DFT results

Compound	Symmetry	Functional	Result
LaHTeSe	Pm	rVV10	G_VRH 15.61 GPa; E_Hill 41.09 GPa; VRH Poisson's ratio 0.316
In2SnTe	I-42d	DFT (PBEsol)	G_VRH 15.47 GPa; E_Hill 40.55 GPa; elastic constant C11 48.31 GPa; elastic constant C12 29.86 GPa; elastic constant C13 28.65 GPa; elastic constant C33 50.28 GPa
Fr2CuF5	P4/mmm	hybrid DFT (HSE06)	G_VRH 13.24 GPa; E_Hill 33.50 GPa; elastic constant C11 40.40 GPa; elastic constant C12 6.57 GPa; elastic constant C13 14.98 GPa; elastic constant C33 72.33 GPa
ZrRuGa	Imma	PET-OMat-S (machine-learned potential)	G_VRH 47.99 GPa; E_Hill 129.9 GPa; VRH Poisson's ratio 0.354; longitudinal wave velocity of the polycrystalline aggregate 4.959 km s⁻¹; transverse elastic wave velocity in the polycrystal 2.360 km s⁻¹; Debye temperature from elastic constants 308.4 K
LiMg3Ge8	R-3m	MACE-MPA-0 (machine-learned potential)	G_VRH 21.69 GPa; E_Hill 56.94 GPa; elastic constant C11 84.93 GPa; elastic constant C12 32.22 GPa; elastic constant C13 36.53 GPa; elastic constant C33 75.01 GPa
lithium barium nitride (LiBaN)	P42/mmc, No. 131	PET-OMat-S (machine-learned potential)	G_VRH 18.84 GPa; E_Hill 49.38 GPa; elastic constant C11 82.92 GPa; elastic constant C12 11.91 GPa; elastic constant C13 26.98 GPa; elastic constant C33 98.93 GPa
AsBi3Nb2Ta2	Pmm2, No. 25	PET-OMat-S (machine-learned potential)	G_VRH 49.97 GPa; E_Hill 131.8 GPa; VRH Poisson's ratio 0.319; longitudinal wave velocity of the polycrystalline aggregate 3.994 km s⁻¹; transverse elastic wave velocity in the polycrystal 2.060 km s⁻¹; Debye temperature from elastic constants 245.0 K
ordered In0.4Ga0.6N	Imm2, No. 44	PET-OMat-S (machine-learned potential)	G_VRH 79.71 GPa; E_Hill 201.3 GPa; VRH Poisson's ratio 0.263; estimated Vickers hardness (empirical correlation) 12.04 GPa; longitudinal wave velocity of the polycrystalline aggregate 6.263 km s⁻¹; transverse elastic wave velocity in the polycrystal 3.552 km s⁻¹
SrMgTi2O6	Fm-3m	LDA+U	G_VRH 111.2 GPa; E_Hill 281.7 GPa; highest zone-center phonon frequency of the computed cell 906.9 cm-1; VRH Poisson's ratio 0.266; longitudinal wave velocity of the polycrystalline aggregate 8.803 km s⁻¹; transverse elastic wave velocity in the polycrystal 4.967 km s⁻¹
cadmium copper indium sulfide (Cd2CuInS4)	I-42m, No. 121	PET-MAD-S 1.6 (machine-learned potential)	G_VRH 19.64 GPa; E_Hill 53.48 GPa; elastic constant C11 75.91 GPa; elastic constant C12 55.81 GPa; elastic constant C13 58.48 GPa; elastic constant C33 83.29 GPa
HgZn3Se4	P3m1	Stillinger-Weber (force field)	G_VRH 25.21 GPa; E_Hill 66.55 GPa; elastic constant C11 104.3 GPa; elastic constant C12 47.43 GPa; elastic constant C13 40.06 GPa; elastic constant C33 92.69 GPa
lithium bismuth sulfide (LiBiS)	P21/m, No. 11	optB88-vdW	G_VRH 14.26 GPa; E_Hill 35.64 GPa; VRH Poisson's ratio 0.250; longitudinal wave velocity of the polycrystalline aggregate 2.829 km s⁻¹; transverse elastic wave velocity in the polycrystal 1.634 km s⁻¹; Debye temperature from elastic constants 183.0 K